gaseous Se(OiPr)2, name: diisopropoxoselenium by ωB97M-V//ωB97X-D3(BJ) → cation energy change on optimisation from the neutral molecule's geometry -0.54 eV